Task: estimate the optB88-vdW result for P(O) (next to 1 Ir and 1 W) in IrWO5 [Pm, No. 6] (1 of 20 replaced).
Answer: average DOS within approximately ±0.4 eV of the Fermi level 0.294 states/eV per atom

Q: What does GGA-PBEsol give for the (11-20) surface of RbK5P2 [P3m1, No. 156] (film thickness 14.1 Å) (remark: doubtful: the gap is so narrow that the bands may be crossed or inverted)?
A: The calculated band gap is 0.02 eV.

Task: estimate the HSE06 result for the (110) surface of MgZnTe2 [I-42d, No. 122] (film thickness 15.5 Å).
Answer: average nearest-neighbor distance ⟨dNN⟩ 2.670 Å, extent of the slab's atomic coordinates along the surface normal 13.89 Å and shortest interatomic distance d_min 2.585 Å

Q: What does r2SCAN+rVV10 give for Mo(Y) in Y3ScO6 [R-3, No. 148] (1 of 12 replaced)?
A: The M_tot per cell is 3 μB and the largest atomic spin magnetic moment is 1.966 μB.

Task: estimate the GGA-PBEsol result for Y2AuCuSi2 [P-6m2, No. 187].
Answer: wavenumber of the lowest-lying optical phonon at the Brillouin zone centre (negative if imaginary) -58.11 cm-1

Q: What does r²SCAN give for MgZr3Ti2 [P4/mmm]?
A: The lattice parameter along the a axis is 3.051 Å, the cell length c is 13.71 Å, the calculated density is 5.123 g/cc, the average nearest-neighbor distance ⟨dNN⟩ is 3.008 Å and the shortest interatomic distance d_min is 2.987 Å.

Q: What does r²SCAN give for a vanadium substitutional on zirconium (site 2 of 2) in Zr3Ti4N7 [R-3m, No. 166] (V doping level: 11.1%)?
A: The lattice parameter along the a axis is 3.095 Å, the cell length c is 53.06 Å, the average bond length at the dopant site (6 nearest neighbors) is 2.199 Å and the ΔV/V (per-atom volumes) is -1.062 %.

Task: estimate the HISS result for the (110) surface of Sc4Zr5 [I4/mmm, No. 139] (film thickness 6.7 Å).
Answer: calculated band gap 0.00 eV

Task: estimate the WC result for Pd2AlS3 [Cm, No. 8].
Answer: average DOS within approximately ±0.4 eV of the Fermi level 0.326 states/eV per atom

Q: What does PET-OMAD-S (machine-learned potential) give for TaSi2C3 [I-4m2, No. 119] (remark: without LO-TO splitting)?
A: The top zone-centre optical mode is 801 cm-1.

Q: What does r²SCAN give for a neutral Y vacancy in Y2HfP3 [P-3m1] (24-atom cell)?
A: The average DOS within approximately ±0.4 eV of the Fermi level is 0.191 states/eV per atom.

Task: estimate the r²SCAN result for the (11-20) surface of RbNdO2 [R-3m, No. 166] (film thickness 3.6 Å).
Answer: E_surf 0.68 J/m^2